{"compound": "TlCeIn2I6", "space_group": "R3", "method": "HSE06", "theoretical least direct gap [eV]": 3.16}
{"compound": "Co4Ir5", "space_group": "No. 71", "method": "r²SCAN", "remark": "metallic, and in good metals electrons carry most of the heat", "bulk over shear modulus": 2.06, "longitudinal sound speed [km/s]": 5.21, "transverse sound speed [km/s]": 2.83, "mean sound speed [km/s]": 3.15, "Debye temperature [K]": 401, "minimum lattice thermal conductivity [W/(m K)]": 1.1}
{"compound": "LiPm2FeO6", "space_group": "No. 148", "method": "r2SCAN+U shifted to the HSE06 gap", "refractive index at 589 nm (across c)": 2.74, "refractive index at 589 nm (along c)": 2.73}
{"compound": "InV2O6", "space_group": "No. 2", "method": "HSE06", "theoretical least direct gap [eV]": 2.30}
{"compound": "LaTaSn", "space_group": "No. 129", "method": "r²SCAN", "mean Bader basin volume (La) [Å³]": 26.6, "mean Bader basin volume (Ta) [Å³]": 21.2, "mean Bader basin volume (Sn) [Å³]": 31.6}
{"compound": "orthorhombic Mo2NiB2", "method": "r²SCAN", "interband ε2 (3 eV)": 20, "interband ε2 (5 eV)": 12}
{"compound": "Ti2V3Mn", "space_group": "No. 166", "method": "r²SCAN", "absorption of a small sphere in water (400 to 700 nm) [μm²/μm³]": 9.8, "absorption of a small sphere in water (700 to 1350 nm) [μm²/μm³]": 3.2}
{"compound": "Ba3Au2As4", "space_group": "No. 12", "method": "r2SCAN+rVV10", "interband ε2 (0.5 eV)": 44, "interband ε2 (0.75 eV)": 23, "interband ε2 (1 eV)": 10, "interband ε2 (1.25 eV)": 6.3, "interband ε2 (1.5 eV)": 8.4, "interband ε2 (2 eV)": 9.6}